- the reaction MoCp2Cl2(g) + 5/3 O2(g) → Mo(s) + 4/3 CpH(g) + 10/3 CO(g) + 2 HCl(g): ωB97M(2) with measured sublimation enthalpies (remark: the same calculation in ωB97M-V missed its lab check) change in enthalpy on reaction, ΔH, at 298 K -3.40 eV
- amorphous Ga-Zn oxide (Ga:Zn = 1:1), Ga atom (bonded to 5 O at 1.86 to 2.08 Å), defect-free, quenched sample 4: r²SCAN (remark: such values missed their lab check; a learned potential made the glass) ⁷¹Ga NMR quadrupolar coupling parameter C_Q 6.8 MHz, asymmetry parameter of the nuclear quadrupole interaction 0.36
- initially clean HfN(100) after adsorption of 29.4 F atoms per nm², lateral cell area of 0.81 nm²: rev-vdW-DF2//r2SCAN+rVV10 (remark: a rebuilt layer, which a real surface needn't reach; the slab may be too thin) surface work function 6.97 eV, work function change upon surface modification 4.14 eV
- non-crystalline Ga-Zn oxide of metal composition Ga:Zn = 1:5, 60 Zn atoms, quenched structure 5, no defects: r²SCAN (remark: not checked against measurements; a learned potential made the glass) initial-state Zn 1s XPS shift (std. dev. over atoms) 0.28 eV, most negative Zn 1s core-level binding-energy shift from the average (initial-state approximation) -0.66 eV, highest initial-state Zn 1s core-level shift (CLS) with respect to the atoms' mean binding energy 0.81 eV
- 4H-SiC, Cl at the C position (ClC), 4H polytype, -1 charge state at the carbon h site: r2SCAN + T-matrix (remark: not checked against measurements; the defect's scattering is probably a little low; a charged defect's resonance can depend on the cell's size) lowest phonon resonance frequency (sharp or broad resonance) in the scattering phase shifts 6.7 THz
- a-In–Ga–Zn–O with cation ratio In:Ga:Zn = 3:2:1, O atom (bonded to 2 Ga and 1 Zn at 1.82 to 1.98 Å), quenched structure 6, no defects: HSE06 on r2SCAN geometries (remark: such values missed their lab check; a learned potential made the glass) ¹⁷O NMR quadrupolar coupling parameter C_Q 5.23 MHz
- SiH2Cl2 on TiN(111) capped by 1 ML F in the N lattice sites of the next layer, molecular adsorption, coverage 1.08 nm⁻²: r2SCAN+rVV10 (remark: an idealized termination) smallest interatomic distance between non-bonded adsorbate Cl and surface Ti atoms 4.08 Å, largest change in Si-Cl bond length on adsorption 0.002 Å, largest change in Si-H bond length on adsorption 0.000 Å
- non-crystalline In-Zn oxide of metal composition In:Zn = 2:1, O atom (bonded to 2 In and 2 Zn; 2.88 Å from the defect) at an O vacancy holding one H (charge -1; as H on metal; the missing O was bonded to 3 In; nearest metals In at 1.8 Å, In at 2.0 Å, In at 3.0 Å, In at 3.5 Å and Zn at 3.5 Å): r²SCAN (remark: not checked against measurements; a learned potential made the glass; it may ionize in a larger cell; metals trap two of the electrons, and in HSE06 such forms are almost never as stable as charge +1; includes a lasting rearrangement of the glass; without the cell's charged background, about 0.2 eV higher per unit of positive charge; with the core hole its sign may differ) initial-state O 1s core-level binding energy shift relative to the O average in the defect-free film -0.14 eV, initial-state ΔBE(O 1s) vs. the same atom without the defect -0.30 eV
- initially bare Si(100), with buckled dimers (p(2×2)), after adding 8.5 F per nm², one impact of a neutral 25 eV Ar atom, incident along the normal, aimed at a point 0.1 Å from the highest Si atom, on a line that passes 0.78 Å from F 1.4 Å above the top and 0.10 Å from Si at the top, slab at 0 K, depths below the host's highest atom, negative above it: r2SCAN molecular dynamics (remark: one trajectory, not a mean) projectile kinetic energy Ek at time 93.5 fs 0.42 eV, projectile kinetic energy Ek at time 178.2 fs 0.32 eV, projectile kinetic energy Ek at time 262.2 fs 0.15 eV, projectile kinetic energy Ek at time 387.8 fs 0.20 eV, projectile kinetic energy Ek at time 471.2 fs 0.30 eV
- zircon-type ZrSiO4, F–H defect pair (F_O–H_i), charge +1, spin 1/2, about C1 symmetry, nucleus: O with 1 Si at 1.62 Å and 2 Zr at 2.13 to 2.27 Å, 2.27 Å from the atom with the most spin: HSE (remark: this charge is never the stable one) isotropic ¹⁷O hyperfine constant A_iso 1.62 MHz, A_dip(¹⁷O) (A∥ = A_iso + 2A_dip) -1.29 MHz, ¹⁷O CQ -2.98 MHz, nuclear quadrupole coupling asymmetry η 0.54, Voronoi atomic spin population ρ 0.016 electrons, net p-electron spin within the atom's projector augmented-wave sphere 0.001 electrons
- polar orthorhombic (Pca21) HfO2 with Gd on 6.25% of the cation sites and compensating vacancies on 1.56% of the O sites, clamped to the polar phase's (111) plane at -3% biaxial strain, in its own lowest orientation, one quasi-random Hf30Gd2O63 cell: r2SCAN+rVV10 cell volume per cation 32.65 Å^3, average in-plane stress (positive = tensile, negative = compressive) -11.9 GPa
- hydroxylated α-Al2O3(0001), with 5.1 terminal OH and 5.1 bridging OH per nm², C atom (in C4H13N2Si; bonded to 3 H and N; one of 4 alike) of the adsorbed product of the step O-H* + SiH(NMe2)3 → O-SiH(NMe2)2* + HNMe2, coverage 0.73 per nm²: HSE06 ΔSCF on r2SCAN+rVV10 geometries (remark: not checked against measurements; the product may have lower forms) C 1s core-level shift relative to C bonded to 3 H and N in gas-phase SiH(NMe2)3 -0.40 eV
- tetragonal Al2Cu (I4/mcm), freestanding (100) thin film (t = 0.8 nm), 8-layer slab, Al-terminated on both sides, outermost Al–Al interlayer spacing 1.09 Å before relaxation, transport along [001] at 300 K, projected onto atomic spheres: r²SCAN ballistic conductance projected onto layer 5 from the top (Al), normalised to the total 8.1 %, ballistic conductance projected onto layer 6 from the top (Cu), normalised to the total 23.5 %
- reaction CH3CH2OH* → CH3CHOH* + H* on Ru(0001) precovered with 0.6 p-cymene per nm², 1.59 nm² cell, cymene: p-cymene: rev-vdW-DF2 (remark: not checked against measurements) energy change of the surface reaction, each species adsorbed on its own -0.14 eV
- an extra O atom in amorphous VN, begun with parallel moments, mean over cells: GGA-PBEsol (remark: not checked against measurements; a most stable site has a host atom moved to another place, and a lower one may have been missed; the magnetic state may change with the impurity at a site; the glass itself settled at a site, which makes this unsure; leaves out a cell with no converged saddle; a learned potential made the glass) quantum zero-point correction to the diffusion activation energy -0.01 eV
- cubic Al3GaP4 (P-43m), Mn at the Ga position (MnGa), ordered phase of the alloy: HSE (remark: less sure for a partly filled d or f shell; this method missed its lab check) (1+/0) level relative to the valence band maximum 0.15 eV, (1+/0) level's depth below the conduction band minimum 2.16 eV, (0/1-) level relative to the valence band maximum 0.46 eV, (0/1-) level's depth below the conduction band minimum 1.84 eV